First-principles data

[GGA-PBEsol] FeTe5 [#65]: density ρ = 6.979 g/cm^3, average nearest-neighbor distance = 2.788 Å, unit-cell edge length a = 3.859 Å, b lattice parameter = 14.50 Å, c = 5.901 Å, avg. NN distance at the Fe site (6 neighbors) = 2.700 Å
[r²SCAN] TiZr3O8 [#215], -1.2% biaxial strain in the (001) plane (remark: doubtful): hole conductivity effective mass (directional harmonic mean) = 2.524 m₀
[r²SCAN] TiPt3SiGe [P-6m2]: net spin moment = 0.11 μ_B/atom
[HSE] AlGaCu2S4 [#40]: density ρ = 3.868 g/cm^3, average nearest-neighbor distance = 2.247 Å, unit-cell edge length a = 7.562 Å, b lattice parameter = 7.543 Å, c = 10.60 Å
[MACE-MPA-0+D3(BJ) (machine-learned potential)] Cu4Sb4Se3STe4 [Pm], -3% biaxial strain in the (001) plane, other dimensions held: strain energy per atom = 14.81 meV/atom, half-trace of the in-plane stress tensor (compression negative) = -3.447 GPa
[r²SCAN] Nb2S5 [Pnma]: median optical transition energy = 3.170 eV
[HSE] Cr2WNb [#225]: calculated E_gap = 0.00 eV
[HSE12] CuNi6Ir [#123]: N(E) within ~0.2 eV of EF = 0.203 states/eV per atom, spin polarization near the Fermi level = 0.05 %, maximum local spin moment = 1.049 Bohr magnetons
[vdW-DF3-opt1] B20 PtAl [P213]: N(E) within ~0.2 eV of EF = 0.213 states/eV per atom
[HSE] In2Se [P63/mmc] (remark: doubtful: it includes the strain energy of another functional's geometry): total energy with respect to the Pnnm structure = -28.58 meV/atom
[r²SCAN] Ba2ZnSeO6 [Fm-3m]: median optical transition energy = 7.609 eV
[AM05] Zr6SiAs2 [P-62m], on the lattice of Zr6SiSb2: calculated E_gap = 0.00 eV